{"compound": "BaPbAs", "space_group": "P21/m", "method": "DFT (r2SCAN)", "mean distance d_avg of the 2 nearest atoms from the Pb site [Å]": 3.223}
{"compound": "Ba₂PbO₂S₂", "space_group": "No. 11", "method": "DFT (r2SCAN)", "mean distance d_avg of the 2 nearest atoms from the Pb site [Å]": 2.122}